At the r²SCAN level, the (1 0 0) surface of GaAl2PSb2 (space group Imm2, #44) (slab thickness = 10.5 Å) shows an E_vac − E_VBM of 5.26 eV.

At the TASK level, the (1 1 1) surface of Cs2ThCl6 (space group Fm-3m, #225) (slab thickness = 18.5 Å) shows an E_vac − E_VBM of 7.64 eV.

At the WC level, the (11-20) surface of TiSiC2 (space group P3m1, #156) (slab thickness = 8.1 Å) shows an E_vac − E_VBM of 4.08 eV.

At the GGA-PBEsol level, the (0 1 0) surface of ScAgF4 (space group P2_1/c, #14) (slab thickness = 12.9 Å) shows an E_vac − E_VBM of 6.51 eV.

According to HSE, the (11-20) surface of SrZnO2 (space group R-3m, #166) (slab thickness = 7.6 Å) has an E_vac − E_VBM of 5.59 eV.

According to LDA, the (1 1 0) surface of Sr2Zr3O8 (space group C2/m, #12) (slab thickness = 16.9 Å) has an E_vac − E_VBM of 5.56 eV.

At the LDA level, the (100) surface of Tl2CdGeS4 (space group I-42m) (3.8 Å film) shows an E_vac − E_VBM of 5.80 eV.

At the GGA-PBEsol level, the (100) surface of Ca3HfZr2N6 (space group C2/m) (14.1 Å film) shows an E_vac − E_VBM of 3.32 eV.

At the r²SCAN level, the (0 1 0) surface of Rb2LiVS4 (space group Fddd, #70) (slab thickness = 6.5 Å) shows an E_vac − E_VBM of 5.24 eV.

At the r²SCAN level, the (0 1 0) surface of Cs2AgVS4 (space group Fddd, #70) (slab thickness = 7.0 Å) shows an E_vac − E_VBM of 4.50 eV.

According to HSE06+D3(BJ), a two-dimensional crystal of Pt3PdSe8 (space group R-3m, #166) (2-layer stack) has an E_vac − E_VBM of 5.66 eV.

At the HSE level, the (11-20) surface of HgAs2 (space group P-3m1, #164) (slab thickness = 7.4 Å) shows an E_vac − E_VBM of 4.85 eV.

According to HISS, the (1 0 0) surface of In2PAs (space group Pmn2_1, #31) (slab thickness = 6.3 Å) has an E_vac − E_VBM of 5.69 eV.

According to HSE, the (1 0 0) surface of MgCd2S3 (space group Cmc2_1, #36) (slab thickness = 12.2 Å) has an E_vac − E_VBM of 6.96 eV.

At the HSE level, the (11-20) surface of Pb3SnS3Se (space group R3m, #160) (slab thickness = 10.4 Å) (remark: doubtful: the cell's symmetry or starting geometry may have kept it from a lower structure) shows an E_vac − E_VBM of 4.73 eV.

According to r²SCAN, the (0 1 0) surface of Ga2Ti2O7 (space group P2_1/c, #14) (slab thickness = 4.9 Å) has an E_vac − E_VBM of 7.30 eV.